[DFT-r2SCAN] Na2Pb2O5 (Cmcm): bulk modulus B = 80 GPa
[r²SCAN+rVV10] BiScBr₆ (R3, rhombohedral): volumetric mass density = 4.67 g/cm^3, signed distance to the hull of all other phases (positive above) = 1 meV per atom, cohesive energy = 3.34 eV/atom
[DFT-HSE06] RbHgGeF₆ (C2/m, monoclinic): ΔH_f = -2.4 eV/atom
[r²SCAN+rVV10] NaBaIr4As4 (Cmmm): net transport spin polarization along the majority-spin direction = 0.0 %, rms Fermi velocity = 5.73 10⁵ m/s, ω_p,min over all directions = 3.08 eV, bulk resistivity times mean free path, ρ_0λ = 28.3 10⁻¹⁶ Ω m², ρ × λ (best axis) = 24.4 10⁻¹⁶ Ω m², product of bulk resistivity and mean free path along the least favourable axis = 32.8 10⁻¹⁶ Ω m²
[r²SCAN+rVV10] PbGe2S4 (Ama2): volumetric mass density = 4.74 g/cm^3, signed distance to the hull of all other phases (positive above) = 60 meV per atom, cohesive energy = 3.78 eV/atom
[DFT-HSE06] K₃HgZn₂Sb₃ (Cmcm, orthorhombic): calculated E_g^dir = 0.86 eV
[DFT-r2SCAN] YScAu2Si2 (P-6m2): volumetric mass density = 8.57 g/cm^3, signed distance to the hull of all other phases (positive above) = 31 meV per atom, cohesive energy = 4.89 eV/atom, electronic DOS g(E_F) = 0.16 per eV per atom
[DFT-HSE06] CaMgTi2N4 (R-3m): calculated band gap = 1.0 eV
[DFT-HSE06] TlLu₂CuTe₄ (R3m, rhombohedral): calculated E_g^dir = 1.67 eV
[DFT-PBEsol] Rh₂P (Fm3̄m, cubic): ΔH_f = -0.8 eV/atom
[PBEsol, at 300 K with vibrations] SrCdBiH (P3̄m1, trigonal): PBEsol volume at room temperature including vibrational effects = 25.05 Å³/atom
[DD-r²SCANH with spin-orbit coupling] NaIrS₂ (P6₃/mmc, hexagonal): calculated band gap = 2.1 eV
[isotropic Eliashberg theory in PBEsol] Li₂Mg₃As₃ (I4̄m2, tetragonal): superconducting transition temperature from isotropic Eliashberg theory = 0.6 K
[DFT-r2SCAN] K2Th2P3F (R3m): ΔH_f = -1.7 eV/atom
[DFT-r2SCAN] LiZrRuGe (F-43m): calculated band gap = 0.0 eV
[isotropic Eliashberg theory in r²SCAN] Sc2Zr2MoTc7 (R3m): superconducting transition temperature from isotropic Eliashberg theory = 13.9 K
[r²SCAN+rVV10, from the optical spectrum] KNaC₆Cl (R3m, rhombohedral): intraband plasma energy ħω_p = 4.11 eV
[anisotropic Eliashberg theory in PBEsol, with spin-orbit coupling] LuAgPb (F4̄3m, cubic): anisotropic Eliashberg T_c with SOC = 0.0 K
[DFT-r2SCAN] PbBiO₂Br (I4mm, tetragonal): ΔH_f = -1.3 eV/atom
[isotropic Eliashberg theory in r²SCAN] ScAl₂B₄ (Immm, orthorhombic): superconducting critical temperature T_c (isotropic Migdal–Eliashberg, r2SCAN) = 0.0 K
[r²SCAN+rVV10] RbRhP (P4/nmm): volumetric mass density = 4.25 g/cm^3, signed distance to the hull of all other phases (positive above) = -2 meV per atom, cohesive energy = 4.10 eV/atom, electronic DOS g(E_F) = 0.51 per eV per atom
[DFT-r2SCAN] BeAs (I4̄m2, tetragonal): net magnetic moment μ = 0.0 μB per atom
[DFT-r2SCAN] BaZr₂P₃ (P3̄m1, trigonal): volumetric mass density = 5.08 g/cm^3, signed distance to the hull of all other phases (positive above) = 29 meV per atom, cohesive energy = 5.35 eV/atom, electronic DOS g(E_F) = 0.32 per eV per atom
[r²SCAN+rVV10] RbMgPS₄ (I4̄, tetragonal): ΔH_f = -1.0 eV/atom
[r²SCAN+rVV10] Ba2MgF6 (I4/mmm): volumetric mass density = 5.24 g/cm^3, signed distance to the hull of all other phases (positive above) = -4 meV per atom, cohesive energy = 5.41 eV/atom
[DFT-r2SCAN] MgIrBi (F4̄3m, cubic): bulk modulus B = 96 GPa
[DFT-r2SCAN] NaCaAs (P4/nmm, tetragonal): ΔH_f = -1.0 eV/atom
[DFT-PBEsol] NbSb₂ (C2/m, monoclinic): constant-volume pressure rise per kelvin at room temperature from DFT-PBEsol = 2.48 MPa/K, absolute value of the mean linear thermal expansion coefficient at room temperature (PBEsol) = 7.9 ppm/K
[DFT-HSE06] Li₂IrSi (F4̄3m, cubic): net magnetic moment μ = 0.0 μB per atom
[r²SCAN+rVV10] Sr₂YCu₃O₆ (P4/mmm, tetragonal): ΔH_f = -2.2 eV/atom
[r²SCAN+rVV10] BaBr₂ (P6̄, hexagonal): volumetric mass density = 4.92 g/cm^3, signed distance to the hull of all other phases (positive above) = 8 meV per atom, cohesive energy = 4.28 eV/atom; vs experimental value: BaBr2 (Pnma): cohesive energy 275.8 kcal/mol; BaBr2 (orthorhombic, Pnma): density 4.781 g/cm³ (298 K)
[r²SCAN+rVV10] TiTa₄W (P4/mmm, tetragonal): volumetric mass density = 15.19 g/cm^3, cohesive energy = 7.76 eV/atom, electronic DOS g(E_F) = 0.974 per eV per atom